MnNaO6Si2 in C2/c, monoclinic, ferromagnetic by HSE06 => calculated VBM–CBM gap 2.6 eV
Ba2O6YZr in C2/m, monoclinic, under biaxial strain of +1.5% in the (010) plane by SCAN => calculated VBM–CBM gap 0.0 eV